With DD-PBE0 on HSE06 geometries, we obtain for the zirconium-sulfur pair (Zr_Al–S_N) in 2H-aluminium nitride (charge 0, spin 1, about C3v symmetry, nucleus: Al with 4 N at 1.83 to 1.91 Å, 3.2 Å from the atom with the most spin, mean of 6 alike) (remark: the isotropic part lacks core polarization) a ²⁷Al Fermi contact coupling A_iso of 3.34 MHz and a ²⁷Al dipolar hyperfine coupling b (A∥ = a_iso + 2b) of -0.54 MHz.

With PBEsol on HSE06 geometries, we obtain for La on Al's site next to Zr on Al's site in α-Al2O3 in R-3c (charge 0, spin 1/2, about C3 symmetry, nucleus: Al with 6 O at 1.83 to 2.00 Å, 2.89 Å from the atom with the most spin, mean of 3 alike) (remark: the isotropic part lacks core polarization) a ²⁷Al Fermi contact coupling A_iso of 5.74 MHz and a ²⁷Al dipolar hyperfine coupling b (A∥ = a_iso + 2b) of 0.46 MHz.

Calculations on the aluminum-aluminum pair (Al_Sn–Al_Sn) in rutile tin(IV) oxide in P42/mnm, tetragonal (charge -1, spin 1/2, about Cs symmetry, nucleus: Al with 6 O at 1.89 to 2.11 Å, part of the defect, 2.11 Å from the atom with the most spin) with DD-PBE0 on HSE06 geometries (remark: the isotropic part lacks core polarization) yield a ²⁷Al Fermi contact coupling A_iso of -13.4 MHz and a ²⁷Al dipolar hyperfine coupling b (A∥ = a_iso + 2b) of 0.86 MHz.

Calculations on the beryllium-aluminum pair (Be_B–Al_B) in h-boron nitride in P63/mmc, hexagonal (at the measured lattice, charge 0, spin 1/2, about C1 symmetry, nucleus: Al with 4 N at 1.75 to 2.03 Å, part of the defect, 1.79 Å from the atom with the most spin) with HSE06 hybrid DFT (remark: the isotropic part lacks core polarization) yield a ²⁷Al Fermi contact coupling A_iso of -35.3 MHz and a ²⁷Al dipolar hyperfine coupling b (A∥ = a_iso + 2b) of 4.88 MHz.